Computed values

Compound & Symmetry & System & Theory & Remark & Result \\
\hline
PtY₂ & Pnma & - & r²SCAN & - & shear modulus 24 GPa; Young's modulus 66 GPa \\
Ge₂Ni₆Tm₃ & Im-3m & C interstitial & r²SCAN & 4f moments left out & binding energy of one added C atom 0.51 eV; volume that one added C atom takes up -0.5 Å³; change of the cell's net moment with one C atom added 0.00 μB \\